First-principles data

When an O atom (bonded to 1 In and 2 Ga at 1.86 to 2.20 Å) in a-In-Ga-O (cation ratio In:Ga = 1:2) (quenched, defect-free, sample ID 5) is calculated with r2SCAN with semicore states (remark: such values missed their lab check; a learned potential made the glass), the ¹⁷O quadrupolar coupling constant C_Q is 4.07 MHz.
When an O atom (bonded to 2 Ga and 1 Zn; 3.14 Å from the defect) at interstitial H (charge -1; as H on metal; nearest metals Zn at 1.5 Å, Zn at 2.0 Å, Zn at 2.7 Å, Zn at 2.8 Å and Zn at 3.0 Å) in a-Ga-Zn-O (cation ratio Ga:Zn = 1:5) is calculated with LAK on r2SCAN geometries (remark: such values missed their lab check; a learned potential made the glass; usually not the lowest form at this charge), the ¹⁷O quadrupolar coupling constant C_Q is 5.02 MHz.
When an O atom (bonded to 2 In and 2 Zn; 3.07 Å from the defect) at an O vacancy with one H 3.7 Å away (charge +1; as H on metal; the missing O was bonded to 3 In and 2 Zn; the metals nearest to the vacant site are Zn at 2.2 Å, In at 2.2 Å, In at 2.3 Å, In at 2.5 Å and Zn at 2.5 Å) in a-InGaZnO (In:Ga:Zn = 2:1:3) is calculated with r2SCAN (remark: such values missed their lab check; a learned potential made the glass), the ¹⁷O quadrupolar coupling constant C_Q is -2.70 MHz and the electric-field-gradient (EFG) asymmetry η is 0.57.
We ran LAK on r2SCAN geometries on an O atom (bonded to 1 In, 1 Ga and 1 Zn at 1.81 to 2.06 Å) in a-InGaZnO (In:Ga:Zn = 1:2:1) (quenched, defect-free, sample ID 6) (remark: such values missed their lab check; a learned potential made the glass; the sign means little, as η is near 1) and found that its ¹⁷O quadrupolar coupling constant C_Q is -4.59 MHz.
When an O atom (bonded to 4 Ga; 2.84 Å from the defect) at an O vacancy with one H 3.5 Å away (charge -1; as H on metal; the missing O was bonded to 2 Ga and 1 Zn; the metals nearest to the vacant site are Ga at 1.3 Å, Ga at 1.8 Å, Zn at 2.1 Å, Ga at 3.2 Å and Ga at 3.5 Å) in a-Ga-Zn-O (cation ratio Ga:Zn = 2:1) is calculated with HSE06 on r2SCAN geometries (remark: such values missed their lab check; a learned potential made the glass; metals trap two of the electrons), the ¹⁷O quadrupolar coupling constant C_Q is 3.56 MHz.
We ran HSE06 on r2SCAN geometries on an O atom (bonded to 1 Ga and 2 Zn; 3.55 Å from the defect) at interstitial H (charge +1; as a hydroxyl; nearest metals Ga at 2.4 Å, Zn at 2.6 Å, Ga at 2.7 Å, Zn at 2.9 Å and Ga at 3.1 Å) in amorphous Ga-Zn oxide (Ga:Zn = 1:1) (remark: such values missed their lab check; a learned potential made the glass) and found that its ¹⁷O quadrupolar coupling constant C_Q is 2.65 MHz.
We ran r2SCAN with semicore states on an O atom (bonded to 4 Ga at 1.85 to 2.25 Å) in amorphous In-Ga oxide (In:Ga = 1:1) (defect-free, quenched sample 5) (remark: such values missed their lab check; a learned potential made the glass) and found that its ¹⁷O quadrupolar coupling constant C_Q is 3.73 MHz.
We ran r2SCAN on an O atom (bonded to 2 In and 2 Zn; 3.18 Å from the defect) at an O vacancy (charge +2; the missing O was bonded to 2 In and 2 Zn; nearest metals Zn at 2.1 Å, Zn at 2.3 Å, In at 2.4 Å, In at 2.4 Å and Zn at 2.8 Å) in amorphous In-Zn oxide (In:Zn = 1:2) (remark: such values missed their lab check; a learned potential made the glass; includes a lasting rearrangement of the glass) and found that its ¹⁷O quadrupolar coupling constant C_Q is -2.57 MHz and its electric-field-gradient (EFG) asymmetry η is 0.14.
We ran HSE06 on r2SCAN geometries on an O atom (bonded to 3 Ga; 2.64 Å from the defect) at interstitial H (charge +1; as a hydroxyl; nearest metals Ga at 2.4 Å, Ga at 2.5 Å, Ga at 2.7 Å, Ga at 2.7 Å and In at 3.5 Å) in amorphous In-Ga oxide (In:Ga = 1:5) (remark: such values missed their lab check; a learned potential made the glass; includes a lasting rearrangement of the glass) and found that its ¹⁷O quadrupolar coupling constant C_Q is 5.40 MHz.
We ran r2SCAN on an O atom (bonded to 1 In, 2 Ga and 1 Zn; 3.63 Å from the defect) at interstitial H (charge -1; as H on metal; nearest metals Zn at 1.7 Å, Zn at 1.7 Å, Ga at 2.9 Å, Zn at 3.1 Å and Ga at 3.4 Å) in amorphous In-Ga-Zn oxide (In:Ga:Zn = 1:3:6) (remark: such values missed their lab check; a learned potential made the glass; usually not the lowest form at this charge) and found that its ¹⁷O quadrupolar coupling constant C_Q is -2.11 MHz and its electric-field-gradient (EFG) asymmetry η is 0.71.
When an O atom (bonded to 3 Ga; 3.17 Å from the defect) at an O vacancy (charge +2; the missing O was bonded to 4 Ga; nearest metals Ga at 2.0 Å, Ga at 2.1 Å, Ga at 2.5 Å, Ga at 2.7 Å and Ga at 3.1 Å) in amorphous Ga2O3 is calculated with LAK on r2SCAN geometries (remark: such values missed their lab check; a learned potential made the glass), the ¹⁷O quadrupolar coupling constant C_Q is 4.91 MHz.
We ran LAK on r2SCAN geometries on an O atom (bonded to 2 In and 1 Ga; 2.49 Å from the defect) at interstitial H (charge -1; as H on metal; nearest metals In at 1.7 Å, Ga at 2.6 Å, In at 2.8 Å, In at 3.0 Å and In at 3.4 Å) in a-In-Ga-O (cation ratio In:Ga = 2:1) (remark: such values missed their lab check; a learned potential made the glass; usually not the lowest form at this charge; includes a lasting rearrangement of the glass) and found that its ¹⁷O quadrupolar coupling constant C_Q is 5.89 MHz.
When an O atom (bonded to 3 Ga; 2.83 Å from the defect) at an O vacancy holding one H (charge +1; as H on metal; the missing O was bonded to 3 Ga; nearest metals Ga at 1.8 Å, Ga at 1.8 Å, Ga at 3.3 Å, Ga at 3.4 Å and Ga at 3.4 Å) in a-InGaZnO (In:Ga:Zn = 1:3:2) is calculated with HSE06 on r2SCAN geometries (remark: such values missed their lab check; a learned potential made the glass), the ¹⁷O quadrupolar coupling constant C_Q is 6.75 MHz.
When an O atom (bonded to 1 In and 3 Zn; 3.04 Å from the defect) at an O vacancy holding one H (charge -1; as H on metal; the missing O was bonded to 2 In and 1 Zn; nearest metals Zn at 1.9 Å, In at 2.1 Å, In at 2.2 Å, Zn at 2.6 Å and Zn at 2.9 Å) in a-In-Zn-O (cation ratio In:Zn = 1:3) is calculated with r2SCAN (remark: such values missed their lab check; a learned potential made the glass; it may ionize in a larger cell; metals trap two of the electrons, and in HSE06 such forms are almost never as stable as charge +1), the ¹⁷O quadrupolar coupling constant C_Q is -2.18 MHz and the electric-field-gradient (EFG) asymmetry η is 0.68.
When an O atom (bonded to 3 In; 3.10 Å from the defect) at an O vacancy holding one H (charge -1; as H on metal; the missing O was bonded to 2 In and 2 Ga; nearest metals Ga at 1.7 Å, Ga at 1.9 Å, In at 2.9 Å, In at 3.4 Å and In at 3.4 Å) in amorphous In-Ga-Zn oxide (In:Ga:Zn = 3:2:1) is calculated with r2SCAN (remark: such values missed their lab check; a learned potential made the glass; it may ionize in a larger cell; metals trap two of the electrons, and in HSE06 such forms are almost never as stable as charge +1; includes a lasting rearrangement of the glass), the ¹⁷O quadrupolar coupling constant C_Q is 4.72 MHz and the electric-field-gradient (EFG) asymmetry η is 0.49.
We ran LAK on r2SCAN geometries on an O atom (bonded to 2 In and 1 Zn; 3.80 Å from the defect) at an O vacancy (charge +2; the missing O was bonded to 2 In and 1 Ga; nearest metals Ga at 1.7 Å, In at 2.1 Å, In at 2.3 Å, In at 3.2 Å and Ga at 3.3 Å) in a-InGaZnO (In:Ga:Zn = 3:1:1) (remark: such values missed their lab check; a learned potential made the glass) and found that its ¹⁷O quadrupolar coupling constant C_Q is 4.53 MHz.
When an O atom (bonded to 4 In at 2.21 to 2.23 Å) in amorphous In-Zn oxide (In:Zn = 5:1) (defect-free, quenched sample 7) is calculated with r2SCAN with semicore states (remark: such values missed their lab check; a learned potential made the glass; the sign means little, as η is near 1), the ¹⁷O quadrupolar coupling constant C_Q is -1.31 MHz.
We ran HSE06 on r2SCAN geometries on an O atom (bonded to 3 In and 1 Zn; 2.88 Å from the defect) at an O vacancy holding one H (charge -1; as H on metal; the missing O was bonded to 3 In and 1 Ga; nearest metals Ga at 1.8 Å, In at 2.2 Å, In at 2.4 Å, In at 2.5 Å and Ga at 3.4 Å) in amorphous In-Ga-Zn oxide (In:Ga:Zn = 2:1:2) (remark: such values missed their lab check; a learned potential made the glass; it may ionize in a larger cell; metals trap two of the electrons, and in HSE06 such forms are almost never as stable as charge +1) and found that its ¹⁷O quadrupolar coupling constant C_Q is 3.40 MHz.
When an O atom (bonded to 3 Ga at 1.83 to 1.94 Å) in a-Ga-Zn-O (cation ratio Ga:Zn = 5:1) (quenched, defect-free, sample ID 4) is calculated with LAK on r2SCAN geometries (remark: such values missed their lab check; a learned potential made the glass; the sign means little, as η is near 1), the ¹⁷O quadrupolar coupling constant C_Q is -4.52 MHz.
When an O atom (bonded to 1 Ga and 3 Zn; 3.20 Å from the defect) at interstitial H (charge +1; as a hydroxyl; nearest metals Ga at 2.5 Å, Zn at 2.6 Å, Zn at 2.7 Å, Ga at 2.8 Å and Zn at 3.0 Å) in a-Ga-Zn-O (cation ratio Ga:Zn = 1:2) is calculated with LAK on r2SCAN geometries (remark: such values missed their lab check; a learned potential made the glass; includes a lasting rearrangement of the glass), the ¹⁷O quadrupolar coupling constant C_Q is -2.46 MHz.
We ran r2SCAN with semicore states on an O atom (bonded to 4 In at 2.06 to 2.34 Å) in amorphous In-Zn oxide (In:Zn = 2:1) (defect-free, quenched sample 7) (remark: such values missed their lab check; a learned potential made the glass; the sign means little, as η is near 1) and found that its ¹⁷O quadrupolar coupling constant C_Q is -2.18 MHz.
When an O atom (bonded to 3 Ga at 1.84 to 1.97 Å) in amorphous In-Ga-Zn oxide (In:Ga:Zn = 2:3:1) (defect-free, quenched sample 4) is calculated with r2SCAN with semicore states (remark: such values missed their lab check; a learned potential made the glass), the ¹⁷O quadrupolar coupling constant C_Q is 5.29 MHz.
We ran HSE06 on r2SCAN geometries on an O atom (bonded to 2 In and 2 Zn; 3.70 Å from the defect) at interstitial H (charge +1; as a hydroxyl; nearest metals In at 2.6 Å, In at 2.6 Å, In at 2.7 Å, In at 2.7 Å and In at 2.8 Å) in amorphous In-Ga-Zn oxide (In:Ga:Zn = 5:1:3) (remark: such values missed their lab check; a learned potential made the glass) and found that its ¹⁷O quadrupolar coupling constant C_Q is 3.23 MHz.
We ran HSE06 on r2SCAN geometries on an O atom (bonded to 1 Ga and 3 Zn; 3.92 Å from the defect) at interstitial H (charge +1; as a hydroxyl; nearest metals Ga at 2.3 Å, In at 2.5 Å, Zn at 2.5 Å, In at 2.8 Å and In at 3.4 Å) in amorphous InGaZnO4 (remark: such values missed their lab check; a learned potential made the glass; includes a lasting rearrangement of the glass) and found that its ¹⁷O quadrupolar coupling constant C_Q is -2.80 MHz.